| formula | method | remark | electron barrier [eV] | hole barrier [eV] |
|---|---|---|---|---|
| Cu3Al (001) [Pmmn]/GeAsSe (001) [Pnna] stack | r2SCAN+rVV10 with HSE06 band edges | this method failed a lab check: a barrier's change between two metals on one substrate | 0.78 | 1.49 |
| NiGa/ZnSe (110) interface | r2SCAN with HSE06 band edges | this method failed a lab check: a barrier's change between two contacts on one III–V crystal; this method failed a lab check: a barrier's change between two nitrides or other such compounds on Si or Ge | 1.18 | 1.11 |
| SrPd2 (110) [Fd-3m]/SiGe (110) [F-43m] stack | r2SCAN+rVV10 with HSE06 band edges | this method failed a lab check: a barrier's change between two metals on one substrate | 0.76 | 0.24 |
| TaB2/β-Ga2O3 (100) interface | r2SCAN with HSE06 band edges | this method failed its lab check | 0.33 | 3.86 |